Simulation summary

compound & system & theory & remark & result \\
\hline
the fourth transition state in the aqueous cleavage of the Si-O bond of Si(OH)2-O in the ring Si(OH)2O(SiH2O)3 (a cluster model of SiO2) by HF with HCl & 3 further explicit waters, etchant at 1 mol/L, its parts already together, associative path; at this point: Si-O breaks & B3LYP-D4/C-PCM & - & Si-O bond distance (bond to the leaving group) 2.181 Å; imaginary frequency magnitude 93 cm⁻¹ \\
second transition state in the aqueous cleavage of the Si-O bond of Si(OH)2-O in the ring Si(OH)2O(SiH2O)2 (a cluster model of strained SiO2) by HF with H3PO4 & 3 further explicit waters, etchant at 1 mol/L, its parts already together, associative path; at this point: Si-O breaks and H transfer & B3LYP-D4/C-PCM & - & Si-O bond distance (bond to the leaving group) 1.950 Å; imaginary frequency magnitude 499 cm⁻¹ \\
the first transition state in the aqueous cleavage of the Si-O bond of Si(OH)2-O in the ring Si(OH)2O(SiH2O) (a cluster model of strained SiO2) by HF with H3PO4 & 3 further explicit waters, etchant at 1 mol/L, its parts already together, associative path; at this point: Si-F forms and H transfer & B3LYP-D4/C-PCM & - & Si-O bond distance (bond to the leaving group) 1.710 Å; imaginary frequency magnitude 184 cm⁻¹; incipient Si–F bond length 2.237 Å; angle of the bond being formed to the leaving-group bond 82 deg \\
the first intermediate in the aqueous cleavage of the Si-O bond of Si(OH)3-OB(OH)2 (a cluster model of borosilicate glass) by HF2⁻ with NH4⁺ & 3 further explicit waters, etchant at 1 mol/L, its parts already together, associative path; at this point: adduct & B3LYP-D4/C-PCM & - & Si-O bond distance (bond to the leaving group) 1.716 Å; d(Si–F) of the new bond 1.737 Å; entering group–reaction centre–leaving group bond angle 177 deg \\
the first transition state in the aqueous cleavage of the Si-O bond of Si(OH)2F-OH by H2F3⁻ & 3 further explicit waters, etchant at 1 mol/L, associative path; at this point: Si-F forms & B3LYP-D4/C-PCM & - & Si-O bond distance (bond to the leaving group) 1.634 Å; imaginary frequency magnitude 186 cm⁻¹; incipient Si–F bond length 2.233 Å; angle of the bond being formed to the leaving-group bond 87 deg \\
second transition state in the aqueous cleavage of the Si-O bond of SiF3-OZr(OH)3 (a cluster model of a silicate of Zr) by HF with H3O⁺ & 3 further explicit waters, etchant at 1 mol/L, its parts already together, associative path; at this point: H transfer & B3LYP-D4/C-PCM & - & Si-O bond distance (bond to the leaving group) 1.674 Å; imaginary frequency magnitude 644 cm⁻¹ \\
second transition state in the aqueous cleavage of the Si-O bond of SiF3-OB(OH)2 (a cluster model of borosilicate glass) by acid hydrolysis with H3O⁺ & 3 further explicit waters, etchant at 1 mol/L, associative path; at this point: H transfer & B3LYP-D4/C-PCM & - & Si-O bond distance (bond to the leaving group) 1.639 Å; imaginary frequency magnitude 542 cm⁻¹ \\
first transition state in the aqueous cleavage of the Si-O bond of Si(CH3)2-O in the ring Si(CH3)2O(SiH2O) (a cluster model of a low-k organosilicate) by water (helped by H3PO4) & 3 further explicit waters, etchant at 1 mol/L, associative path; at this point: Si-O forms & B3LYP-D4/C-PCM & - & Si-O bond distance (bond to the leaving group) 1.734 Å; imaginary frequency magnitude 51 cm⁻¹; incipient Si–O bond length 3.129 Å; angle of the bond being formed to the leaving-group bond 75 deg \\
second activated complex formed when an aqueous NH$_2$O⁻ ion cleaves the silicon–oxygen bond of the SiO$_2$ model compound Si(OSiH$_3$)$_3$-OH & 3 further explicit waters, etchant at 1 mol/L, associative path; at this point: Si-O breaks & B3LYP-D4/C-PCM & - & Si-O bond distance (bond to the leaving group) 2.494 Å; imaginary frequency magnitude 134 cm⁻¹ \\
aqueous H$_2$SO$_4$-assisted hydrolysis intermediate for Si-O bond scission in the SiO$_2$ model cluster Si(OSiH$_3$)$_3$-OH & 3 further explicit waters, etchant at 1 mol/L, its parts already together, associative path; at this point: adduct & B3LYP-D4/C-PCM & - & Si-O bond distance (bond to the leaving group) 1.913 Å \\
second transition state in the aqueous cleavage of the Si-O bond of Si(OH)3-OC(O)CH3 (a cluster model of deposited SiO2) by acid hydrolysis with H3O⁺ & 3 further explicit waters, etchant at 1 mol/L, associative path; at this point: Si-O breaks and H transfer & B3LYP-D4/C-PCM & - & Si-O bond distance (bond to the leaving group) 2.288 Å; imaginary frequency magnitude 138 cm⁻¹ \\
intermediate in the aqueous cleavage of the Si-O bond of Si(OH)2-O in the ring Si(OH)2O(SiH2O)2 (a cluster model of strained SiO2) by HF2⁻ with NH4⁺ & 3 further explicit waters, etchant at 1 mol/L, its parts already together, associative path; at this point: adduct & B3LYP-D4/C-PCM & - & Si-O bond distance (bond to the leaving group) 1.669 Å; d(Si–F) of the new bond 1.777 Å; entering group–reaction centre–leaving group bond angle 88 deg \\
the transition state of the gas-phase reaction MoOF4 + Si(OCH3)(OSiH3)3 → Mo(OSi(OSiH3)3)(CH3O)F4 & singlet path; second reactant: a molecular model of a methoxy group; surface modeled: silica & ωB97X-V & - & Si···O separation in the bond undergoing cleavage 1.84 Å; Mayer bond index of the breaking Si···O bond 0.67; d(Mo–O) of the forming bond 2.04 Å; MBO of the forming Mo–O bond 0.51; d(Si–O) of the forming bond 1.92 Å; MBO of the forming Si–O bond 0.54 \\
fourth transition state in the aqueous cleavage of the Si-O bond of Si(OH)F2-OH by water & 3 further explicit waters, in pure water, associative path; at this point: Si-O breaks & B3LYP-D4/C-PCM & the vibrations don't confirm a saddle & Si-O bond distance (bond to the leaving group) 2.383 Å; imaginary frequency magnitude 15 cm⁻¹ \\
intermediate in the aqueous cleavage of the Si-O bond of Si(CH3)2(OH)-OSiH3 (a cluster model of a low-k organosilicate) by F⁻ with NH4⁺ & 3 further explicit waters, etchant at 1 mol/L, its parts already together, associative path; at this point: adduct & B3LYP-D4/C-PCM & - & Si-O bond distance (bond to the leaving group) 1.795 Å; d(Si–F) of the new bond 1.913 Å; entering group–reaction centre–leaving group bond angle 173 deg \\
product complex of the gas-phase ligand exchange Pt(acac)2 + SiH2Cl2 → PtH(acac) + SiHCl2OC(CH3)(CHC(CH3)(O)) & singlet; acac: acetylacetonate & ωB97X-D3(BJ) & - & separation of the silicon and oxygen atoms between which the reaction forms a bond 1.73 Å; Si-O MBO (bond formed on reaction) 1.66 \\
second intermediate in the aqueous cleavage of the Si-O bond of Si(C(CH3)3)(OH)2-OSiH3 (a cluster model of a low-k film or a silane's monolayer) by HF & 3 further explicit waters, etchant at 1 mol/L, associative path; at this point: adduct & B3LYP-D4/C-PCM & - & Si-O bond distance (bond to the leaving group) 1.975 Å; d(Si–F) of the new bond 1.709 Å; entering group–reaction centre–leaving group bond angle 169 deg \\
the second transition state in the aqueous cleavage of the Si-O bond of SiH(CH3)2-OSiH3 (a cluster model of a silylated oxide or low-k film) by OH⁻ & 3 further explicit waters, etchant at 1 mol/L, associative path; at this point: Si-O breaks & B3LYP-D4/C-PCM & - & Si-O bond distance (bond to the leaving group) 2.421 Å; imaginary frequency magnitude 96 cm⁻¹ \\
TS2 for Si–O cleavage in Si(OH)$_2$F-OSiH$_3$ (SiO$_2$ cluster model) by F⁻ in water & 1 further explicit water, etchant at 1 mol/L, associative path; at this point: Si-O breaks and H transfer & B3LYP-D4/C-PCM & - & Si-O bond distance (bond to the leaving group) 2.510 Å; imaginary frequency magnitude 154 cm⁻¹ \\
first transition state in the aqueous cleavage of the Si-O bond of Si(OSiH3)2(OH)-OH (a cluster model of SiO2) by two HF & 3 further explicit waters, etchant at 1 mol/L, its parts already together, associative path; at this point: Si-F forms and H transfer & B3LYP-D4/C-PCM & - & Si-O bond distance (bond to the leaving group) 1.646 Å; imaginary frequency magnitude 132 cm⁻¹; incipient Si–F bond length 2.136 Å; angle of the bond being formed to the leaving-group bond 83 deg \\
the first intermediate in the aqueous cleavage of the Si-O bond of Si(OH)3-OSO2OH (a cluster model of SiO2 in sulfuric acid) by HO2⁻ (keeping its O-O bond) & 3 further explicit waters, etchant at 1 mol/L, associative path; at this point: adduct & B3LYP-D4/C-PCM & - & Si-O bond distance (bond to the leaving group) 1.766 Å \\
third intermediate in the aqueous cleavage of the Si-O bond of SiF3-OHf(OH)3 (a cluster model of a silicate of Hf) by HF with H3O⁺ & 3 further explicit waters, etchant at 1 mol/L, its parts already together, associative path; at this point: adduct & B3LYP-D4/C-PCM & - & Si-O bond distance (bond to the leaving group) 1.803 Å \\
second transition state in the aqueous cleavage of the Si-O bond of Si(CH3)F2-OSiH3 (a cluster model of a low-k organosilicate) by water (helped by H3PO4) & 3 further explicit waters, etchant at 1 mol/L, associative path; at this point: H transfer & B3LYP-D4/C-PCM & - & Si-O bond distance (bond to the leaving group) 1.810 Å; imaginary frequency magnitude 358 cm⁻¹ \\
first transition state in the aqueous cleavage of the Si-O bond of Si(CH2CH2CF3)(CH3)2-OSiH3 (a cluster model of a silylated oxide or low-k film) by acid hydrolysis with H3O⁺ & 3 further explicit waters, etchant at 1 mol/L, associative path; at this point: Si-O forms and H transfer & B3LYP-D4/C-PCM & - & Si-O bond distance (bond to the leaving group) 1.892 Å; imaginary frequency magnitude 108 cm⁻¹; incipient Si–O bond length 2.271 Å; angle of the bond being formed to the leaving-group bond 178 deg \\
intermediate in the aqueous cleavage of the Si-O bond of SiF-O at a corner of the cube Si8O12, whose other corners bear H (a cluster model of SiO2) by F⁻ & 3 further explicit waters, etchant at 1 mol/L, associative path; at this point: adduct & B3LYP-D4/C-PCM & - & Si-O bond distance (bond to the leaving group) 1.658 Å \\
initial intermediate of aqueous acid hydrolysis with H$_3$O⁺ of the Si-O bond in Si(OH)$_2$F-OSi(OH)$_3$, a cluster model for SiO$_2$ & 1 further explicit water, etchant at 1 mol/L, associative path; at this point: adduct & B3LYP-D4/C-PCM & - & Si-O bond distance (bond to the leaving group) 1.631 Å \\
second transition state in the aqueous cleavage of the Si-O bond of SiF3-OAl(OH)3⁻ (a cluster model of a silicate of Al) by water & 3 further explicit waters, in pure water, associative path; at this point: H transfer & B3LYP-D4/C-PCM & - & Si-O bond distance (bond to the leaving group) 1.604 Å; imaginary frequency magnitude 466 cm⁻¹ \\
the second transition state in the aqueous cleavage of the Si-O bond of Si(CH3)2(OH)-OSi(OH)3 (a cluster model of a low-k organosilicate) by F⁻ with NH4⁺ & 3 further explicit waters, etchant at 1 mol/L, its parts already together, associative path; at this point: Si-O breaks and H transfer & B3LYP-D4/C-PCM & - & Si-O bond distance (bond to the leaving group) 2.377 Å; imaginary frequency magnitude 108 cm⁻¹ \\
intermediate species in Si–O bond rupture via F⁻ attack on Si(OSiH$_3$)(OH)$_2$-OSiH$_3$ (a molecular model of SiO$_2$) in aqueous medium & 1 further explicit water, etchant at 1 mol/L, associative path; at this point: adduct & B3LYP-D4/C-PCM & - & Si-O bond distance (bond to the leaving group) 1.747 Å; d(Si–F) of the new bond 1.773 Å; entering group–reaction centre–leaving group bond angle 179 deg \\
the second intermediate in the aqueous cleavage of the Si-O bond of Si(OH)2F-OSiH3 (a cluster model of SiO2) by H3PO4 & 6 further explicit waters, etchant at 1 mol/L, associative path; at this point: adduct & B3LYP-D4/C-PCM & - & Si-O bond distance (bond to the leaving group) 1.970 Å \\
first intermediate in the aqueous cleavage of the Si-O bond of Si(OH)2F-OH by water (helped by H3PO4) & 3 further explicit waters, etchant at 1 mol/L, associative path; at this point: adduct & B3LYP-D4/C-PCM & - & Si-O bond distance (bond to the leaving group) 1.656 Å \\
transition structure for the gas-phase conversion of Si(CH$_3$)$_3$(OCH$_3$) and SiCl(OSiH$_3$)$_3$ into SiCl(CH$_3$)$_3$ and Si(OCH$_3$)(OSiH$_3$)$_3$ & singlet path; second reactant: a molecular model of a chloride; surface modeled: silica & ωB97X-D3(BJ) & - & d(Si–O) of the forming bond 1.68 Å; MBO of the forming Si–O bond 0.93 \\